Calculations on an O vacancy near the interface of amorphous Al2O3 on bixbyite In2O3(001) (1.2 Å into the amorphous Al2O3 from interface 1) with HSE06 (remark: one site in one model; shallow levels aren't counted; a lower structure may be missing) yield a stable defect charge q over the entire band gap of bixbyite-type In2O3 of 2 e.